Compound	Symmetry	System	Method	Remark	Mean electron effective mass [m_e]	measured
vacancy-ordered double perovskite Rb2TeCl6	-	-3.6% biaxial strain in the (001) plane	LDA	-	0.42	-
ordered Cd0.25Zn0.75S0.75Se0.25	Cm, no. 8	+0.8% biaxial strain in the (001) plane	LDA	-	0.12	-
MgZn2O3	P3m1, no. 156	at 16 GPa	PBEsol	-	0.23	-
KYO2	R-3m, no. 166	-	PBEsol	-	0.70	-
ordered SnGe1.5Si0.5N4	Cm, no. 8	-	PBE	-	0.18	-
Ca3BiCl3	Pm-3m, no. 221	-	AM05	-	0.43	-
CsYO2	P63/mmc, no. 194	-	PBE	-	0.46	-
PbSiCl6	P312, no. 149	+1.5% shear strain between [11-20] and [0001]	PBEsol+D3	doubtful	1.61	-
ordered MoS1.5Se0.5	Pmm2, no. 25	+3.6% biaxial strain in the (010) plane	GFN1-xTB (tight binding)	doubtful: it relaxed to a cell whose proportions differ from the given one's by over 8%	0.80	-
ordered CsPbCl1.5Br1.5	P-4m2, no. 115	at 4 GPa	PBE+D3(BJ)	-	0.28	-
Ba2ScTaO6	P4/mmm, no. 123	-	PBE	doubtful	0.44	-
paratellurite (TeO2)	-	-2.4% uniaxial strain along [110]	PBE	-	0.72	-
ordered Hf0.5Ti0.5GeO4	Pm, no. 6	+1.6% uniaxial strain along [010]	PBEsol	doubtful	5.09	-
Hf2TiO6	P-3m1, no. 164	on the lattice of Hf2ZrO6	SCAN	-	2.60	-
B3 AlSb	-	+1.2% biaxial strain in the (111) plane	PBE	-	0.17	unstrained AlSb (F-43m): electron mass 0.3 m_e (approximate)
ordered Ge0.25Si0.75O2	Immm, no. 71	-	PBEsol	-	0.42	-